DFT results

formula, symmetry, functional, remark, magnetic moment [μB/atom]
Ti₂O₃(SO₄), #13, r²SCAN+rVV10, -, 0.00
NbVO₄F₂, #4, r²SCAN+rVV10, -, 0.00
AuAl, Cmcm, r2SCAN, -, 0.00
TiMn2Rh, I4/mmm, r2SCAN, -, 0.00
BaIn₂Bi₂, #166, r²SCAN+rVV10, -, 0.00
Co₂IrB, #62, r2SCAN, -, 0.89
Mo₅O₁₂, #60, r²SCAN+U, -, 0.00
In₃GaAl₄As₈, #111, r2SCAN, -, 0.00
CaSi2B2O8, P-1, r2SCAN, -, 0.00
PrMn₂Si₂, #139, r2SCAN, 4f moments left out, 0.00
RbLu(SO4)2, P2/c, r2SCAN, -, 0.00
Bi₅Fe₃O₁₂, #1, r²SCAN+rVV10, -, 0.00